DFT results

Formula & Symmetry & Method & Result \\
\hline
K$_{2}$CrS$_{4}$ & Pnma, no. 62 & r2SCAN+rVV10 & theoretical min. direct gap 0.70 eV \\
La$_{2}$CoZnSb & P4/mmm, no. 123 & r2SCAN+rVV10 & Zn 3d PDOS per atom integrated over occupied states 10; centre of gravity of the occupied Zn 3d states with respect to the Fermi energy -6.84 eV; Sb 5s PDOS per atom integrated over occupied states 1.6; centre of gravity of the occupied Sb 5s states with respect to the Fermi energy -8.86 eV; Sb 5p PDOS per atom integrated over occupied states 3.9; centre of gravity of the occupied Sb 5p states with respect to the Fermi energy -1.97 eV \\
Rb5Np2F12 & P-1 & r2SCAN+U & mean Bader atomic volume of rubidium 26.1 Å³; mean Bader atomic volume of neptunium 16.6 Å³; mean Bader atomic volume of fluorine 16.2 Å³ \\
Na3CrRh2Se6 & C2/m & r2SCAN & largest on-site spin moment (sphere-integrated) 2.92 μB \\
Ac(BH$_{4}$)$_{3}$ & Fm$\bar{3}$c, no. 226 & r2SCAN & m$_{e}$* (DOS) 3.3 m₀; effective DOS N$_{c}$ (T = 300 K) 1.5e+20 cm⁻³; energy separation to the next conduction band 0.00 eV; hole effective mass 1.3 m₀; valence-band density-of-states effective mass 6.0 m₀; valence-band effective DOS at room temperature 3.7e+20 cm⁻³ \\
TlNiOs2O8 & P-3 & HSE06 & maximum absolute site-projected moment within Ni spheres 1.64 μB; maximum absolute site-projected moment within Os spheres 0.51 μB; maximum absolute site-projected moment within O spheres 0.12 μB \\
K$_{2}$TeClF$_{5}$ & P2$_{1}$/c, no. 14 & r2SCAN & heat of formation -2.5 eV atom⁻¹ \\
La$_{2}$Ru$_{2}$B$_{2}$C & C2/m, no. 12 & r2SCAN & bare Drude plasma energy 2.83 eV; lowest unscreened intraband plasma energy over electric-field directions 1.78 eV; lowest plasmon energy ħω_pl 12.94 eV; opaque-surface solar absorptance α$_{sol}$ 52 %; fraction of daylight transmitted by a 10-nm-thick film 31 %; hyperbolic window width 0.00 eV \\
Sr3TaP4 & Pnma & r2SCAN+rVV10 & DOS at the Fermi level 0.088 per eV per atom \\
K$_{5}$NaO$_{2}$Se & P4/mmm, no. 123 & r2SCAN+rVV10 & hole effective mass in the ab plane 3.1 m₀ \\
CoPbK$_{2}$O$_{4}$ & #82 & r2SCAN+U & shortest Co–O bond length 1.95 Å; shortest Pb–O bond length 2.09 Å; shortest K–O bond length 2.67 Å \\
Zr5Rh4Cu & P4/mmm & r2SCAN & ρ × λ (worst axis) 21.3 ×10⁻¹⁶ Ω m² \\
Cs$_{2}$RbPa$_{2}$O$_{7}$ & I4/mmm, no. 139 & r2SCAN & bare Drude plasma energy 1.56 eV; lowest unscreened intraband plasma energy over electric-field directions 0.66 eV; lowest plasmon energy ħω_pl 0.99 eV; width Δ(ħω) of the transparency band above the plasmon 3.31 eV; opaque-surface solar absorptance α$_{sol}$ 84 %; fraction of daylight transmitted by a 10-nm-thick film 91 % \\
tetrafluorogermane & I4/mmm, no. 139 & r2SCAN+rVV10 & CBM effective mass 0.66 m₀ \\
GeTaSe4 & C2/m & r2SCAN+rVV10 & principal component of the electric field gradient at the germanium site 5.12 ×10²¹ V/m²; asymmetry parameter η of the Ge EFG tensor 0.07; magnitude of the Ge quadrupole coupling constant 24.3 MHz; frequency of the uppermost Ge NQR line 4.04 MHz; principal component of the electric field gradient at the tantalum site 9.70 ×10²¹ V/m²; asymmetry parameter η of the Ta EFG tensor 0.18 \\
CrRh2Au & P4/mmm & r2SCAN & PDOS(E$_{F}$) of chromium 3d orbitals per eV per atom of Cr 0.62; PDOS(E$_{F}$) of rhodium 4d orbitals per eV per atom of Rh 0.95; PDOS(E$_{F}$) of gold 5d orbitals per eV per atom of Au 0.19 \\